the transition state for diffusion of F into the Si-terminated C54-TiSi2(111) surface, axes a < b < c, the most weakly bound atom of an adsorbed layer of 4.4 F atoms/nm² (3 per cell), with the others left on the surface, between its most stable site up to 2.15 Å deep and that 2.15 to 4.3 Å deep / rev-vdW-DF2 (remark: the clean surface is partly reconstructed) / height of F above the clean surface's top atoms -2.88 Å / distance from F to the nearest Si 1.99 Å / distance from F to the nearest Ti 2.04 Å / distance from F to the nearest other F of the layer 5.30 Å / Bader charge of F -0.91 e
F_Si in TaSi2(10-12) (Si termination, depth 1.9 Å), F shifts off the site during geometry optimization / rev-vdW-DF2 / height of F above the clean surface's top atoms 0.20 Å / displacement of F from the lattice site 2.38 Å / distance from F to the nearest Ta 2.05 Å / Bader charge of F -0.75 e / largest displacement of a host atom 0.72 Å
substitutional F at the Ni site 2.1 Å below the Al/Ni-terminated NiAl(110) surface / rev-vdW-DF2 / height of F above the clean surface's top atoms -2.03 Å / displacement of F from the lattice site 0.67 Å / distance from F to the nearest Al 1.97 Å / Bader charge of F -1.01 e / largest displacement of a host atom 0.29 Å
F_Si in tetragonal MoSi2(110) (Mo/Si termination, site depth 4.5 Å) / rev-vdW-DF2 / height of F above the clean surface's top atoms -4.53 Å / displacement of F from the lattice site 0.49 Å / distance from F to the nearest Mo 2.18 Å / distance from F to the nearest Si 2.49 Å / Bader charge of F -0.77 e / largest displacement of a host atom 0.10 Å
substitutional F atom in the top layer of Mo(100), F shifts off the site during geometry optimization / rev-vdW-DF2 (remark: metastable, as the impurity lies lower away from the site) / height of F above the clean surface's top atoms 0.34 Å / displacement of F from the lattice site 1.50 Å / distance from F to the nearest Mo 2.13 Å / Bader charge of F -0.74 e / largest displacement of a host atom 0.35 Å
F in place of one Sc atom 2.6 Å below the Sc-terminated ScSi(010) surface, axes c < a < b, F relaxes off the site / rev-vdW-DF2 / height of F above the clean surface's top atoms -3.46 Å / displacement of F from the lattice site 2.14 Å / distance from F to the nearest Sc 2.17 Å / distance from F to the nearest Si 2.53 Å / Bader charge of F -0.85 e / largest displacement of a host atom 0.26 Å
NiSi(010) slab with one F atom substituted at the Ni site 3.3 Å below its Ni/Si-terminated surface, b < a < c setting, F relaxes off-site / rev-vdW-DF2 / height of F above the clean surface's top atoms -3.58 Å / displacement of F from the lattice site 1.02 Å / distance from F to the nearest Si 1.84 Å / Bader charge of F -0.98 e / largest displacement of a host atom 0.38 Å
substitutional fluorine impurity on a host site 2.2 Å below the stepped (211) face of rhodium / rev-vdW-DF2 / height of F above the clean surface's top atoms -2.76 Å / displacement of F from the lattice site 0.56 Å / distance from F to the nearest Rh 2.28 Å / Bader charge of F -0.66 e / largest displacement of a host atom 0.11 Å
F_ad on the (0001) face of Ru, 6 F adatoms per cell (10.5 nm⁻²), the most weakly bound one in its preferred site while the rest remain adsorbed / rev-vdW-DF2 / height of F above the clean surface's top atoms 1.53 Å / distance from F to the nearest Ru 2.20 Å / distance from F to the nearest other F of the layer 2.88 Å / Bader charge of F -0.59 e
F/Cu(111) penetration TS, F at 2.0 at./nm², between its strongest binding sites 0 to 2.15 Å and 2.15 to 4.3 Å under the surface / rev-vdW-DF2 (remark: the saddle leads to a state with a displaced host atom) / height of F above the clean surface's top atoms -0.44 Å / distance from F to the nearest Cu 2.01 Å / Bader charge of F -0.73 e
substitutional F at the Co site 4.1 Å below the Al/Co-terminated CoAl(110) surface, F shifts off the site during geometry optimization / rev-vdW-DF2 / height of F above the clean surface's top atoms -4.21 Å / displacement of F from the lattice site 0.84 Å / distance from F to the nearest Al 2.04 Å / distance from F to the nearest Co 2.13 Å / Bader charge of F -1.03 e / largest displacement of a host atom 0.13 Å